Formula & Symmetry & Theory & Remark & Result \\
\hline
BaBiAsB2O7 & R3 & DFT (LDA) & doubtful: it includes the strain energy of another functional's geometry & formation energy -2.41 eV per atom \\
Au$_3$In & Pm-3m & optB86b-vdW & - & density of states N(E) averaged over approximately E$_F$ ± 0.2 eV 0.323 states/eV per atom; ⟨v$_F$⟩ 11.40 10⁵ m/s \\